First-principles data

| Compound | Space group | System | Method | N–Al nearest-neighbour bond length for charge 0 [Å] | N–Al nearest-neighbour bond length for charge -1 [Å] | N–Al nearest-neighbour bond length for charge -3 [Å] |
|---|---|---|---|---|---|---|
| InAl3As4 | P-43m | N in an interstitial position (N(i)), ordered alloy | r2SCAN meta-GGA | 1.84 | 1.79 | 1.86 |